Computed values

1. HfTiFe3Ga (space group R3m), (0001) surface plane: r2SCAN E_surf 2.37 J/m²
2. NaAgFe2S4 (space group Pc): HSE06 calculated E_g 2.23 eV
3. AgZn2InSe4 (space group P3m1): r²SCAN+rVV10 volume per atom 22.5 Å³/atom
4. Fe2SeS2 (space group P-1): r²SCAN+rVV10 heat of formation -0.45 eV per atom
5. ZrTi2N4 (space group C2/m): r2SCAN heat of formation -1.69 eV per atom
6. SiSe (space group P-1): r²SCAN+rVV10 net magnetic moment μ 0.00 Bohr magnetons per atom
7. B9C3F15 (space group R-3): rev-vdW-DF2 net magnetic moment μ 0.00 Bohr magnetons per atom
8. Y2Ti2Si3 (space group P2_1/m): r2SCAN maximum on-site magnetic moment 0.80 Bohr magnetons, magnetization 0.00 T, unsigned degree of spin polarisation at E_F 0.00 %, E(lowest non-FM order) − E(FM) -9 meV per magnetic atom
9. Sc2Pd3PtGa2 (space group Pmc21), (100) surface: r2SCAN E_surf 1.49 J/m²
10. HgReO3 (space group Pmma), NM calculation: r²SCAN+rVV10 heat of formation -1.40 eV per atom
11. Pt2Cr3Te4 (space group P3m1): r2SCAN volume per atom 24.9 Å³/atom
12. NaLiGaGe (space group P-3m1): r2SCAN volume per atom 19.2 Å³/atom
13. Sc3Rh3SiS2 (space group P-62m): r2SCAN G 57 GPa, Young modulus 153 GPa
14. MnRu4AlB2 (space group P-6m2): r2SCAN G 124 GPa, Young modulus 314 GPa
15. MgW3O8 (space group P2/m): r²SCAN+U volumetric mass density 8.57 g/cc, energy above the convex hull of competing phases 14 meV atom⁻¹
16. CaMo6S8 (space group R-3): PBEsol+DMFT at 600 K with a fixed double counting, paramagnetic DMFT gap in the paramagnetic phase 0.0 eV, DMFT mass enhancement 1/Z 1.13, DMFT electronic specific heat coefficient per formula unit 28.8 mJ/(mol K²), highest DMFT-calculated instantaneous local moment along the quantization axis 1.72 Bohr magnetons, DMFT long-time local moment along one axis in the paramagnetic state, maximum over sites 0.18 Bohr magnetons; vs observed: band gap 0 eV (Chevrel phase, a metal, no gap)